DFT results

At the r²SCAN level, a Zn atom (neighbours O at 1.94, 1.95, 1.98 and 2.04 Å; nearest metal Zn at 2.76 Å; 2.41 Å from the defect) at interstitial H (charge 0; as H on metal; nearest metals Zn at 1.8 Å, Zn at 2.3 Å, Zn at 2.4 Å, Ga at 2.7 Å and Ga at 2.8 Å) in amorphous Ga-Zn mixed oxide with a molar Ga-to-Zn ratio of 1:2 (remark: a learned potential made the glass; the structure isn't a minimum in HSE06; this form is never the stable one in HSE06) shows a s-channel spin population in the atom's projector augmented-wave sphere of -0.002 electrons, a spin-up minus spin-down p occupancy of the atom's PAW sphere of -0.002 electrons and a l = 2 spin population in the atom's PAW augmentation sphere of 0.007 electrons.